When TlGaAlP3(010) surface (Imm2) (8.0 Å film) is calculated with HSE06@PBE, the calculated lowest direct band-gap energy E_dir is 1.796 eV.

We ran PBE on YNbO4(100) surface (P2_1) (5.1 Å film) and found that its calculated lowest direct band-gap energy E_dir is 2.917 eV. Experimentally, bulk YNbO4 (C2/c) has an optical gap of 4.3 eV (luminescence excitation spectrum).

When ZrS2 (P63mc) is calculated with r2SCAN+rVV10, the calculated lowest direct band-gap energy E_dir is 1.740 eV.

When a sheet of Sn3V2O8 (C2) (2 layers) is calculated with rev-vdW-DF2, the calculated lowest direct band-gap energy E_dir is 2.100 eV.